Simulation summary

With HSE06, we obtain for Y4AuCu2Zn (R-3m) an electronic density of states near the Fermi level (within about 0.4 eV) of 0.553 states/eV per atom. With HSEsol, we obtain for monoclinic PtSTe (Pm) an electronic density of states near the Fermi level (within about 0.4 eV) of 0.208 states/eV per atom. Calculations on C substituting for B in Sc2NbB6 (P6/mmm) (5.56% C) with WC yield an electronic density of states near the Fermi level (within about 0.4 eV) of 0.154 states/eV per atom. Calculations on a neutral germanium vacancy defect (site 2 of 3) in monoclinic BaGe6 (P21/m) (28-atom cell) with r²SCAN yield an electronic density of states near the Fermi level (within about 0.4 eV) of 0.243 states/eV per atom.